DFT results

We ran DFT (r2SCAN) on Cu2HfTe2Se (space group C2/m) and found that its highest phonon frequency is 224 cm-1, its highest longitudinal phonon frequency at gamma is 222 cm-1, its mean phonon frequency is 129 cm-1, its Debye temperature of the mean phonon frequency is 247 K, its widest phonon gap is 13 cm-1 and its zero point energy is 23.9 meV/atom. We ran DFT (r2SCAN) on Ba 3d in barium titanium oxide BaTi4O9 (space group Pmmn) (reference: barium, in space group 229) and found that its binding energy from the valence band top is 778.61 eV, its binding energy shift is -1.89 eV, its initial state part of the shift is -3.80 eV and its screening part of the shift is 1.91 eV. When CB electrons in copper gold sulfide Cu3AuS2 (space group P1) is calculated with r²SCAN with spin–orbit coupling (remark: The undoped crystal's own electrons and holes change the coefficient by 10 μV/K or more up to 10¹⁸ per cm³ at 600 K and up to 10¹⁹ at 900 K, and the second set's often at heavier doping and lower temperature too. Those values hang on the gap, and on giving electrons and holes the same relaxation time. r2SCAN usually makes a gap too narrow. HSE06 gives these bands a gap of 1.12 eV), the Seebeck coefficient at 600 K (doping 1e+18 per cm³) is -455 μV/K, the Seebeck coefficient at 600 K (doping 1e+19 per cm³) is -354 μV/K, the Seebeck coefficient at 600 K (doping 1e+20 per cm³) is -176 μV/K and the Seebeck coefficient at 600 K (doping 1e+21 per cm³) is -54 μV/K. We ran r²SCAN+rVV10 on the barium iron selenide BaFe2Se3 (space group Pm) (at 300 K) and found that its median speed (heat carriers along the best direction) is 0.99 km/s and its median lifetime (heat carriers along the best direction) is 1.5 ps. We ran hybrid DFT (HSE06) on W2SeS3 (space group P-6m2) and found that its electronic permittivity is 10.6, its refractive index is 3.25, its birefringence is 1.305, its reflectance below the gap is 0.281 and its electronic polarisability is 20.4 Å³ per formula unit. We ran HSE06 with spin–orbit coupling on holes in AgHgPS4 (space group Pc) and found that its Seebeck coefficient at 600 K (doping 1e+18 per cm³) is 614 μV/K, its Seebeck coefficient at 600 K (doping 1e+19 per cm³) is 417 μV/K, its Seebeck coefficient at 600 K (doping 1e+20 per cm³) is 229 μV/K and its Seebeck coefficient at 600 K (doping 1e+21 per cm³) is 82 μV/K. We ran DFT (r2SCAN) on the scandium iridium oxide Sc3IrO6 (space group R-3) and found that its electronic permittivity is 5.07, its ionic permittivity is 8.95, its refractive index is 2.25, its birefringence is 0.005, its reflectance below the gap is 0.148 and its electronic polarisability is 16.1 Å³ per formula unit. When the copper silicide Cu3Si (space group Cmmm) is calculated with DFT (r2SCAN), the plasma energy is 7.9 eV, the root mean square Fermi speed is 1.01 ×10⁶ m/s, the coupling weighted logarithmic mean phonon energy is 17 meV, the coupling weighted root mean square phonon energy is 23 meV, the lambda times mean square phonon energy is 180 meV² and the phonon energy below which half of lambda lies is 19 meV. When holes in RbH5P2O8 (space group C2/c) is calculated with r²SCAN with spin–orbit coupling (remark: The holes are so heavy that they may hop rather than move in bands, which the calculation assumes), the highest power factor over relaxation time (300 K) is 4.7 ×10¹⁰ W/(m K² s), the highest power factor over relaxation time (600 K) is 4.8 ×10¹⁰ W/(m K² s) and the highest power factor over relaxation time (900 K) is 5.0 ×10¹⁰ W/(m K² s). We ran DFT (r2SCAN) on LaPtIn intermetallic (space group P-62m) and found that its phonon-limited resistivity at 300 K is 68 μΩ cm. We ran r²SCAN+rVV10 on the lithium barium thorium selenide Li2Ba2ThSe5 (space group C2/m) and found that its energy above hull is 0.0 meV/atom, its cohesive energy is 4.79 eV/atom, its density is 5.49 g/cm³ and its formation energy with spin-orbit coupling is -2.030 eV/atom. We ran DFT (r2SCAN) on the bismuth scandium oxide BiScO3 (space group Pnma) (remark: without LO-TO splitting) and found that its top optical phonon is 619 cm-1. We ran r²SCAN with spin–orbit coupling on electrons in defect chalcopyrite CdGa2Se4 (space group I-4) and found that its Seebeck coefficient at 600 K (doping 1e+18 per cm³) is -362 μV/K, its Seebeck coefficient at 600 K (doping 1e+19 per cm³) is -177 μV/K and its Seebeck coefficient at 600 K (doping 1e+20 per cm³) is -57 μV/K. When Ba 3d5/2 in barium tin oxide Ba2Sn3O8 (space group C2/m) is calculated with hybrid DFT (HSE06), the binding energy from the valence band top is 772.90 eV. We ran r²SCAN with spin–orbit coupling on holes in Ruddlesden–Popper Li2La2Ti3O10 and found that its Seebeck coefficient at 300 K (doping 1e+18 per cm³) is 761 μV/K, its Seebeck coefficient at 300 K (doping 1e+19 per cm³) is 563 μV/K, its Seebeck coefficient at 300 K (doping 1e+20 per cm³) is 367 μV/K and its Seebeck coefficient at 300 K (doping 1e+21 per cm³) is 184 μV/K. We ran r²SCAN+rVV10 on Sn(SO4)2·2H2O (space group P21/c) and found that its isochoric specific heat at 298 K is 0.662 J/(g K). We ran DFT (r2SCAN) on Nb5Al2C3 (space group R-3m) and found that its phonon-limited resistivity at 300 K is 29 μΩ cm. We ran r²SCAN+U on the chromium tin iridium oxide CrSnIrO6 (space group P4_2nm) and found that its nearest neighbours (Ir–O) is 1.94 Å, its nearest neighbours (Cr–O) is 1.97 Å and its nearest neighbours (Sn–O) is 2.04 Å. We ran DFT (r2SCAN) on half-Heusler HfRhAs and found that its elastic constant (C11) is 226 GPa, its elastic constant (C12) is 136 GPa and its elastic constant (C44) is 75.2 GPa. We ran DFT (r2SCAN) on CsSbF6 (space group R-3) and found that its vibrational free energy (50 K) is 48 meV/atom, its vibrational free energy (100 K) is 43 meV/atom, its vibrational free energy (200 K) is 23 meV/atom, its vibrational free energy (298 K) is -5 meV/atom, its vibrational free energy (600 K) is -132 meV/atom and its vibrational free energy (1000 K) is -356 meV/atom. We ran DFT (r2SCAN) on AlSiO3 (space group P-31m) and found that its vibrational free energy (50 K) is 97 meV/atom, its vibrational free energy (100 K) is 96 meV/atom, its vibrational free energy (200 K) is 93 meV/atom, its vibrational free energy (298 K) is 85 meV/atom, its vibrational free energy (600 K) is 30 meV/atom and its vibrational free energy (1000 K) is -95 meV/atom. We ran DFT (r2SCAN) on ordered Ba0.5Sr1.5Si (space group Pmc2_1) and found that its highest phonon frequency is 245 cm-1, its highest longitudinal phonon frequency at gamma is 245 cm-1, its mean phonon frequency is 120 cm-1, its Debye temperature of the mean phonon frequency is 231 K, its widest phonon gap is 23 cm-1 and its zero point energy is 22.3 meV/atom. We ran HSE06 with spin–orbit coupling on electrons in MgZn2As2 (space group P-3m1) and found that its Seebeck coefficient at 600 K (doping 1e+18 per cm³) is -519 μV/K, its Seebeck coefficient at 600 K (doping 1e+19 per cm³) is -334 μV/K, its Seebeck coefficient at 600 K (doping 1e+20 per cm³) is -154 μV/K and its Seebeck coefficient at 600 K (doping 1e+21 per cm³) is -56 μV/K. When Mg3PtAu2 intermetallic (space group P4/mmm) is calculated with PBEsol with spin–orbit coupling, the phonon energy below which half of the resistivity at 77 K lies is 6.6 meV. We ran HSE06 with spin–orbit coupling on the hafnium sulfide HfS2 (space group P6_3/mmc) and found that its undoped carriers of each sign (900 K) is 2.5e+15 per cm³. We ran r²SCAN with spin–orbit coupling on electrons in K3Ag3As2 (space group R-3m) and found that its Seebeck coefficient at 300 K (doping 1e+18 per cm³) is -383 μV/K, its Seebeck coefficient at 300 K (doping 1e+19 per cm³) is -195 μV/K, its Seebeck coefficient at 300 K (doping 1e+20 per cm³) is -76 μV/K and its Seebeck coefficient at 300 K (doping 1e+21 per cm³) is -39 μV/K. We ran PBEsol on HSE06 bands on CB electrons in 2H-SiC and found that its drift mobility at 300 K is 1700 cm²/(V s), its weighted mobility at 300 K is 710 cm²/(V s), its diffusion coefficient at 300 K is 44 cm²/s, its momentum relaxation time at 300 K is 340 fs, its acoustic branches share of resistance to nearest 5 percent is 20 and its conductivity mass at 300 K is 0.35 m_e. When CB electrons in Ga5As2PS3 (space group Pmm2) is calculated with r²SCAN with spin–orbit coupling, the highest power factor over relaxation time (300 K) is 5.2 ×10¹⁰ W/(m K² s), the highest power factor over relaxation time (600 K) is 17 ×10¹⁰ W/(m K² s) and the highest power factor over relaxation time (900 K) is 38 ×10¹⁰ W/(m K² s). We ran DFT (r2SCAN) on BaAl2SiS6 (space group P1) (remark: signs depend on the cell's orientation) and found that its ions' part of the Pockels coefficient (r33) is -1.70 pm/V, its ions' part of the Pockels coefficient (r21) is 0.90 pm/V, its ions' part of the Pockels coefficient (r43) is 0.57 pm/V, its ions' part of the Pockels coefficient (r22) is -0.73 pm/V, its ions' part of the Pockels coefficient (r11) is -0.27 pm/V and its ions' part of the Pockels coefficient (r62) is 0.72 pm/V. When beta-NaFeO2-type LiGaS2 is calculated with DFT (r2SCAN), the energy above hull is 0.0 meV/atom, the cohesive energy is 3.77 eV/atom and the density is 2.91 g/cm³. Experimentally, it has a density of 2.94 g/cm³ (calculated X-ray density). When the sodium platinum carbide Na2PtC2 (space group P-3m1) is calculated with DFT (r2SCAN), the theoretical band gap is 0.4 eV. When Zn2NI (space group Pnma) is calculated with DFT (r2SCAN), the highest phonon frequency is 720 cm-1, the highest longitudinal phonon frequency at gamma is 720 cm-1, the mean phonon frequency is 237 cm-1, the Debye temperature of the mean phonon frequency is 454 K, the widest phonon gap is 197 cm-1 and the zero point energy is 44.0 meV/atom.